formula & symmetry & system & theory & remark & surface energy [J m⁻²] \\
\hline
monoclinic Sc$_{3}$Ag$_{2}$Ga$_{4}$ intermetallic & C2/m & (001) surface plane, 14.5-Å-thick slab & r2SCAN & - & 1.14 \\
KInSbH & R3m & (11-20) surface, 9.1 Å film & PET-OMat-S+D3(BJ) (machine-learned potential) & - & 0.46 \\
monoclinic NbMoAl$_{6}$ intermetallic & C2/m & (010) surface plane, 9.7-Å-thick slab & HSE06 & doubtful: it includes the strain energy of another functional's geometry & 1.95 \\
monoclinic Pb$_{4}$SnSSe$_{4}$ & C2/m & (110) surface plane, 8.1-Å-thick slab & PET-OMAD-S (machine-learned potential) & - & 0.42 \\
tetragonal zirconium tin oxide (ZrSnO$_{4}$) & I$\bar{4}$m2 & (100) surface plane, 5.9-Å-thick slab & HSE06 & - & 0.97 \\
tetragonal Y$_{8}$Ti intermetallic & I4/mmm & (101) surface plane, 8.8-Å-thick slab & LDA & doubtful: it includes the strain energy of another functional's geometry & 1.18 \\
Hf2NbC3 & P-3m1 & (10-10) surface, 11.1 Å film & r²SCAN+SOC & doubtful: it includes the strain energy of another functional's geometry & 3.69 \\
tetragonal CoPt intermetallic & P4/nmm & (101) surface plane, 10.0-Å-thick slab & HSE12s & doubtful: it includes the strain energy of another functional's geometry & 0.91 \\
monoclinic Ir$_{3}$Cu$_{4}$Al$_{3}$ intermetallic & P2/m & (100) surface plane, 22.5-Å-thick slab & r2SCAN & doubtful: the cells may differ in a second way, such as a distortion that only some of them made, so their differences needn't come from the stated change & 1.94 \\
tetragonal Rh$_{4}$Co$_{5}$ intermetallic & I4/mmm & (110) surface plane, 10.8-Å-thick slab & WC & doubtful: it includes the strain energy of another functional's geometry & 2.54 \\
orthorhombic uranium technetium carbide (UTcC$_{2}$) & Pnma & (001) surface plane, 5.5-Å-thick slab & r²SCAN+SOC & doubtful: it includes the strain energy of another functional's geometry & 2.80 \\
orthorhombic yttrium silver selenide (Y$_{2}$AgSe) & Cmcm & (110) surface plane, 7.8-Å-thick slab & optPBE-vdW & doubtful: it includes the strain energy of another functional's geometry & 1.19 \\